Simulation summary

With r2SCAN, we obtain for monoclinic AlGa₂InO₆ (space group #15) a formation enthalpy of -2.3 eV atom⁻¹.
Calculations on PuPd8 (space group I4/mmm) with r2SCAN yield a formation enthalpy of -0.4 eV atom⁻¹.
Calculations on Ba4(CN2)N2 (space group Pnma) with r2SCAN yield a formation enthalpy of -0.8 eV atom⁻¹.
With r2SCAN, we obtain for BaMg2O3 (space group Immm) (no spin) a formation enthalpy of -2.9 eV atom⁻¹.
Calculations on orthorhombic AuLaBaS₃ (space group #63) with r2SCAN yield a formation enthalpy of -1.9 eV atom⁻¹.
With r2SCAN, we obtain for triclinic Mg₃PdAl₄(HPO₄)₄(PO₄)₄·8H₂O (space group #1) a formation enthalpy of -2.0 eV atom⁻¹.
Calculations on tetragonal MnTl₂GeTe₄ (space group #121) with r2SCAN+rVV10 yield a formation enthalpy of -0.3 eV atom⁻¹.
Calculations on tetragonal Zn₃AuSr₄ (space group #123) with r2SCAN yield a formation enthalpy of -0.3 eV atom⁻¹.
With r2SCAN+U, we obtain for orthorhombic cupric chromate (CuCrO₄) (space group #63) a formation enthalpy of -1.4 eV atom⁻¹.
Calculations on Mn16Rh15HgSi16 (space group Cm) with r2SCAN yield a formation enthalpy of -0.7 eV atom⁻¹.
With r2SCAN+rVV10, we obtain for monoclinic Zn₂Li₃SbO₆ (space group #12) a formation enthalpy of -1.9 eV atom⁻¹.
Calculations on triclinic Sn₇Fe₈La₈Ca₈AsO₄₈ (space group #1) with r2SCAN+U yield a formation enthalpy of -2.7 eV atom⁻¹.
With r2SCAN, we obtain for TbScS3 (space group Pnma) a formation enthalpy of -2.3 eV atom⁻¹.
Calculations on YZr2Sn (space group Cmcm) with r2SCAN+rVV10 yield a formation enthalpy of -0.6 eV atom⁻¹.
Calculations on monoclinic Mg₃SeS₂ (space group #9) with r2SCAN yield a formation enthalpy of -1.6 eV atom⁻¹.
With r2SCAN, we obtain for triclinic CoTe₇Se₈O₃₂ (space group #1) a formation enthalpy of -0.9 eV atom⁻¹.